Calculated properties

formula & symmetry & theory & calculated minimum direct energy gap [eV] & direction-averaged hole mass m$_{h}$ (harmonic mean) [m_e] \\
\hline
Al5Bi2AsSb2 & R3m & HSE06 & 0.559 & 0.135 \\